Computed values

Ti_Al at the (101)[010] symmetric tilt grain boundary in θ-CuAl2, solute on the roomiest Al site, 0.92 nm² of boundary per solute atom by DFT-r2SCAN (remark: not checked against measurements; a lower structure of the clean boundary exists) → E_seg vs. substitutional solute in bulk CuAl2 (E_seg < 0: segregation favored) 0.10 eV